[r2SCAN + SOC] YCuMgTe3 (space group P21/m) (remark: The undoped crystal's own electrons and holes change the coefficient by 10 μV/K or more up to 10¹⁸ per cm³ at 600 K and up to 10¹⁹ at 900 K, and the second set's often at heavier doping and lower temperature too. Those values hang on the gap, and on giving electrons and holes the same relaxation time. r2SCAN usually makes a gap too narrow. HSE06 gives these bands a gap of 0.88 eV): undoped Seebeck coefficient (third, 900 K) = -8 μV/K
[r2SCAN with HSE06 band edges] Bi₁₂SnO₂₀ (space group I23, No. 197), Al_Sn, growth conditions most conducive to defect formation (remark: further charges may be stable): formation energy with Fermi level in mid gap = -0.13 eV
[r2SCAN+rVV10 with HSE06 band edges] Bi2Se3 on PtSe2: electron barrier from the lower sheet into the upper = -1.329 eV
[HSE06 + SOC] ScRhSi2 (space group Pnma), electrons: Seebeck coefficient at 600 K (doping 1e+18 per cm³) = 4 μV/K, Seebeck coefficient at 600 K (doping 1e+19 per cm³) = 4 μV/K, Seebeck coefficient at 600 K (doping 1e+20 per cm³) = 4 μV/K
[r2SCAN+rVV10] Cr(110) on C-ended Ti3AlC(001) (antiperovskite structure): contact angle = 71 degrees
[DFT-r2SCAN] Ta₄PtSi (space group P4/mcc, No. 124): field gradient Vzz (Pt) = -11.5 ×10²¹ V/m², field gradient's asymmetry (Pt) = 0.00
[GW (G0W0 from r2SCAN)] BaYCuS₃ (space group Cmcm, No. 63): calculated band gap = 2.47 eV
[DFT-r2SCAN] Hf₄AuSi₄ (space group C2/m, No. 12), 197Au Mössbauer spectrum: quadrupole splitting (Au) = -1.21 mm/s, field gradient Vzz (Au) = -10.2 ×10²¹ V/m², field gradient's asymmetry (Au) = 0.88
[DFT-r2SCAN] Ag₃PtF₈ (space group C222, No. 21): Curie temperature = 22 K
[r2SCAN+rVV10] tetragonal Bi₂O₂Se(101) on cubic Si(111): work of separation = 1.60 J/m²
[DFT-r2SCAN] V₄GaPN₂ (space group P6̄m2, No. 187): Curie Weiss temperature = 56 K
[DFT-r2SCAN] CsAu(SeO₄)₂ (space group C2/m, No. 12), 197Au Mössbauer spectrum: quadrupole splitting (Au) = -0.53 mm/s, field gradient Vzz (Au) = -5.02 ×10²¹ V/m², field gradient's asymmetry (Au) = 0.03